At the r²SCAN+rVV10 with HSE06 band edges level, a monoclinic Bi2Se3O10(110)/cubic CaF2(111) stack (remark: this method missed its lab check) shows a conduction band lineup (Bi2Se3O10 measured from CaF2) of -2.89 eV.